Simulation summary

Crystal	Space group	Method	Remark	Calculated E_g [eV]
Na3Tm3TeSe8	R-3m	DFT-HSE06	4f levels left out	1.98
Ba3Er2Cu2PtO10	C2/m, No. 12	DFT-HSE06	4f levels left out	3.46
CeAl2PuO6	C2, No. 5	DFT-HSE06	-	2.65
(C6H6O2)(C10H2N4)	P-1, No. 2	DFT-HSE06	-	1.53
Zn2CrSbO6	P21/m, No. 11	DFT-HSE06	-	3.18
Na2S·5H2O	Cmcm, No. 63	DFT-HSE06	-	4.75
PoBr	C2/m, No. 12	r²SCAN+rVV10	-	0.62
NiMn2N2	C2/m, No. 12	DFT-HSE06	-	0.00
Li2MnSnCl8	P2/m, No. 10	DFT-HSE06	-	2.68
Hf2ZrNi2	P4/mbm, No. 127	DFT-r2SCAN	-	0.00
Mg2Pd2Sn	Immm	DFT-HSE06	-	0.00
Ti3Au4Zn2	C2/m, No. 12	DFT-r2SCAN	-	0.00